DFT results

Q: What does DFT (PBEsol) give for substitutional Sc (ScC) in diamond (C) (charge +1) (remark: rough, as its electronic state depends on the k-points; rough, as it relaxed to another structure than r2SCAN's; that move may be an artifact of one k-point; rough, as its distortion may be an artifact of one k-point)?
A: The distance from Sc to C (the 2 nearest C) is 1.84 Å, the stretching force constant between Sc and C (the 2 nearest C) is 24.5 eV/Å², the distance from Sc to C (the 3rd nearest C) is 1.96 Å, the stretching force constant between Sc and C (the 3rd nearest C) is 20.8 eV/Å², the distance from Sc to C (the 4th nearest C) is 2.03 Å and the stretching force constant between Sc and C (the 4th nearest C) is 16.4 eV/Å².